Calculated properties

trigonal Bi2Pd [P31m, No. 157] by PBEsol => density 11.59 g/cm³, mean distance to the nearest neighbour 2.779 Å, lattice constant a 6.536 Å, lattice constant c 6.094 Å, mean distance from the Pd site to its 8 nearest neighbours 2.835 Å [expt.: Bi2Pd (α, C2/m): density 11.65 g/cm³ (X-ray density)]
MgCdAl4O8 [F-43m] by PBEsol => density 4.390 g/cm³, mean distance to the nearest neighbour 1.944 Å, lattice constant a 8.261 Å, mean distance from the Mg site to its 4 nearest neighbours 1.991 Å
orthorhombic NbSi [Cmmm, No. 65] by PBEsol => density 6.506 g/cm³, mean distance to the nearest neighbour 2.584 Å, lattice constant a 3.518 Å, lattice constant b 4.638 Å, lattice constant c 3.785 Å, mean distance from the Nb site to its 12 nearest neighbours 2.829 Å
Pt2Co2SiTi3 [Pm] by PBEsol => density 10.24 g/cm³, mean distance to the nearest neighbour 2.389 Å, lattice constant a 4.934 Å, lattice constant b 4.195 Å, lattice constant c 5.371 Å, β of the conventional cell 97.57 °